Simulation summary

Crystal; Symmetry; Functional; r2SCAN E_ads(CO, molecular) [eV]
CaNi5Si3 (001); Cmcm, #63; r2SCAN meta-GGA; -2.29